r2SCAN meta-GGA run on Ni8GaP2 in P-1 finished: ħω_p = 3.27 eV, rms Fermi velocity ⟨v_F²⟩^(1/2) = 2.76 ×10⁵ m/s, resistivity–mean free path product (ρλ) = 13.4 ×10⁻¹⁶ Ω m², plasma frequency along the direction where it is lowest = 2.64 eV, ωp,max = 3.96 eV, resistivity × MFP along the best axis = 9.35 ×10⁻¹⁶ Ω m²
r2SCAN+SOC run on Mo2CoIr5 in Amm2 finished: magnetocrystalline anisotropy energy per unit volume = 0.58 MJ/m³, E_MAE = 0.41 meV per magnetic atom
r2SCAN meta-GGA run on HfFe in Pm-3m finished: closest Hf–Fe contact distance = 2.71 angstrom
r2SCAN+rVV10 run on Mn2SnS6 in C2/m finished: stiffness matrix element C11 = 35.7 GPa, stiffness matrix element C12 = 14.9 GPa, stiffness matrix element C13 = 36.8 GPa, stiffness matrix element C22 = 147 GPa, stiffness matrix element C23 = 30.1 GPa, stiffness matrix element C33 = 93.5 GPa
r2SCAN+U run on SnMoO2 in P2/c finished: occupation n_2p per O atom = 5.0, DOS-weighted average of E − EF over occupied O 2p states = -4.92 eV
r2SCAN meta-GGA run on Zr2CBi in R3m finished: L* = 75, CIE a* = 2, colour coordinate b* = 4, C*ab = 4
r2SCAN meta-GGA run on Ca3Rh2Zn9 in Immm finished: ħω_p (intraband, unscreened) = 4.06 eV, minimum unscreened plasma energy over polarizations = 2.98 eV, energy of the lowest plasmon mode = 12.94 eV, plasmonic FOM (−Re ε/Im ε) at 633 nm = 0.76, total solar absorptance of an opaque surface = 30 %, visible light transmittance of a 10 nm film = 31 %
r2SCAN+rVV10 run on BaSr2As in R3m finished: average Sr Bader charge = 1.30 e, average As Bader charge = -2.12 e
r2SCAN meta-GGA run on germanium diphosphide in Pa-3 finished: calculated electronic band gap = 0.00 eV
r2SCAN meta-GGA run on ScRhZnGa in F-43m finished: optical absorption per unit volume of a small spherical particle in water between 400 and 700 nm = 17 μm²/μm³, optical absorption per unit volume of a small spherical particle in water between 700 and 1350 nm = 8.9 μm²/μm³
r2SCAN+rVV10 shifted to the HSE06 gap run on Fr2NaAcCl6 in Fm-3m finished: n(0) = 1.67, electronic dielectric constant = 2.80, n at 589 nm = 1.70, Abbe coefficient = 46, optical absorption edge at 1 μm⁻¹ (direct transitions only) = 6.47 eV, calculated absorption onset energy minus bandgap = 0.22 eV
r2SCAN meta-GGA run on ZrTiCS in P-6m2 finished: mean interband ε″ (800–2500 nm) = 35
r2SCAN meta-GGA run on K7SrGd2B15O30 in R32 finished: strontium electric field gradient (Vzz) = -12.1 ×10²¹ V/m², EFG asymmetry parameter η at the Sr site = 0.00, magnitude of CQ(Sr) = 89.6 MHz, highest NQR transition frequency for Sr = 14.9 MHz, gadolinium electric field gradient (Vzz) = -8.95 ×10²¹ V/m², EFG asymmetry parameter η at the Gd site = 0.00
r2SCAN meta-GGA run on Zr4AlSi in P4/mcc finished: imaginary part of the interband dielectric function at 0.5 eV = 59, imaginary part of the interband dielectric function at 0.75 eV = 40, imaginary part of the interband dielectric function at 1 eV = 33, imaginary part of the interband dielectric function at 1.25 eV = 25, imaginary part of the interband dielectric function at 1.5 eV = 20, imaginary part of the interband dielectric function at 2 eV = 19
r2SCAN shifted to the HSE06 gap run on KNiScS3 in P21/m finished: n (λ = 589 nm, E at 5° to b) = 1.08, RI at 589 nm (vibration direction 30° from a) = 2.26, index of refraction at 589 nm for light polarized 49° from the c-axis = 2.99
r2SCAN meta-GGA run on BaSrCu2Sn4 in Amm2 finished: ε1 at 633 nm = 1.8, ε2 at 633 nm = 16
r2SCAN meta-GGA run on Ra3CdNb2O9 in P-3m1 finished: average Ra Bader charge = 1.64 e, average Cd Bader charge = 1.33 e, average Nb Bader charge = 2.80 e, average O Bader charge = -1.32 e
r2SCAN meta-GGA run on Zn2(PO4)F in C2/c finished: r2SCAN Eg w/o SOC = 4.09 eV
r2SCAN meta-GGA run on BaMg5Sn2 in Immm finished: barium electric field gradient (Vzz) = 6.63 ×10²¹ V/m², EFG asymmetry parameter η at the Ba site = 0.01, magnitude of CQ(Ba) = 37.9 MHz, highest NQR transition frequency for Ba = 18.9 MHz, tin electric field gradient (Vzz) = -2.86 ×10²¹ V/m², EFG asymmetry parameter η at the Sn site = 0.09
r2SCAN+U+rVV10 shifted to the HSE06 gap run on CoMn2O6 in C2/m finished: RI at 589 nm (vibration direction 29° from a) = 2.36, index of refraction at 589 nm for light polarized 42° from the c-axis = 3.01, refractive index nb at 589 nm = 3.03
r2SCAN+U run on CuMn2Ti3(PO4)6 in P1 finished: stiffness matrix element C44 = 52.2 GPa, stiffness matrix element C55 = 53.8 GPa, stiffness matrix element C66 = 56.6 GPa, stiffness matrix element C14 = -7.9 GPa, stiffness matrix element C15 = -9.9 GPa, stiffness matrix element C16 = -4.5 GPa
r2SCAN meta-GGA run on La3Pt4Zn4 in Immm (remark: metallic, and in good metals electrons carry most of the heat) finished: bulk-to-shear modulus ratio = 4.08, compressional wave velocity = 3.54 km s⁻¹, transverse sound velocity = 1.52 km s⁻¹, average sound velocity = 1.72 km s⁻¹, Debye temperature = 187 K, minimal lattice thermal conductivity (k_min) = 0.49 W m⁻¹ K⁻¹
r2SCAN+rVV10 run on Gd5C2Cl9 in P21/c finished: enthalpy of formation = -2.20 eV per atom
r2SCAN+SOC run on Li2BaSiO4 in P63cm finished: spin splitting ΔEVB = 0.00 meV, spin splitting ΔCB = 0.00 meV